DFT results

## tetragonal GaAlSb2 (No. 115), Ti incorporated on the Al sublattice, atomically ordered alloy
DD-RSH-CAM results
d_min(Ti–Sb), q = 0: 2.74 Å
distance of the Ti atom from the lattice site, charge 0: 0.04 Å
d_min(Ti–Sb), q = -1: 2.76 Å
distance of the Ti atom from the lattice site, charge -1: 0.02 Å